Simulation summary

Rb2CaNiF6 (#225), Cu(Ni) center, 1-in-4 replacement | HSE06 hybrid DFT | theoretical electronic gap between occupied and empty levels: 4.114 eV | net spin magnetisation per cell: 7 Bohr magnetons | largest local magnetic moment (spin contribution): 1.797 Bohr magnetons
Hf2RhNiCu2Al2 (#115) | r2SCAN meta-GGA | electronic density of states near the Fermi level (within about 0.4 eV): 0.487 states/eV per atom
Cs2NaFeH6(11-20) slab (#164), 12.3 Å thick film | DFT (PBEsol) | geometric slab thickness excluding atomic radii: 11.01 Å | smallest interatomic separation: 1.574 Å
La2Fe2P2N (C2/m), (110) surface, 6.9 Å film | r2SCAN meta-GGA | work function Φ: 2.14 eV
FrSeO2F(010) slab (#11), 16.5 Å thick film | rev-vdW-DF2 | theoretical E_gap: 3.65 eV
CdHgZnSe3 (Cm), (010) surface, 10.5 Å film | DFT-LDA | ionisation energy: 5.60 eV
Al5BN3As3 (P3m1), Te substituting for As (site 3 of 3), 1 in 12 | DFT-LDA (remark: doubtful: it includes the strain energy of another functional's geometry) | substitution energy E_sub: 1.12 eV
TiTaNbRu3(110) slab (#99), 8.6 Å thick film | vdW-DF2 (remark: doubtful: it includes the strain energy of another functional's geometry) | surface energy: 1.92 J m⁻²
Co3Cu4Ni (#6) | HSE06 hybrid DFT | magnetic moment per atom: 0.83 μB per atom
Pt5In, thin film exposing the (010) face, about 12 Å thick, with copper in place of the outermost platinum | DFT (PBEsol) | theoretical E_gap: 0.00 eV
Ti2Pd3Ag (#99), Cd(Ag) center, 1-in-4 replacement | MACE-MPA-0 (machine-learned potential) | substitution energy E_sub: -0.06 eV
Ta2W(001) slab (#63), 9.2 Å thick film | mBEEF (remark: doubtful: it includes the strain energy of another functional's geometry) | surface energy: 2.73 J m⁻²